Simulation summary

iron (space group #225), (111) slab, 11.8 Å film / EAM (force field) / surface formation energy: 2.16 J m-2; vs measured: Fe (δ, Im-3m): mean surface energy 2.08 J/m² (solid at melting point)
O3-type sodium chromium disulfide (space group #166), (11-20) slab, 8.8 Å film / r²SCAN+rVV10 / ionisation energy: 4.57 eV
Ti2NCl (space group #187), O_N defect, 1 in 9 / GGA-PBE / a: 2.991 Å / lattice parameter c: 6.464 Å / average distance from the impurity site to the 6 nearest atoms: 2.209 Å / ΔV/V (per-atom volumes): 0.032 %
Hf2ZrS4TeSe (space group #8) / PET-OMAD-S+D3(BJ) (machine-learned potential) / modulus of rigidity (Hill average): 30.69 GPa / Hill Young's modulus E_H: 73.98 GPa / highest Gamma-point phonon wavenumber of the calculated cell: 315.2 1/cm / mixing energy relative to Hf2ZrS4Se2 and Hf2ZrS4Te2 in the C2/m structure: 3.047 meV/atom / Hill-averaged Poisson ratio: 0.205